Simulation summary

r2SCAN+rVV10 gives a hexagonal Mg(0001)/hcp Lu(0001) stack a work of separation of 2.00 J m⁻², a shortest interfacial contact distance of 3.06 Å and a contact potential difference of 0.310 eV.
r2SCAN+rVV10 predicts that P42/ncm AuI(001) on F-43m InP(100) has a work of separation of 0.345 J m⁻², a shortest interfacial contact distance of 3.32 Å and an interfacial dipole shift of -0.788 eV.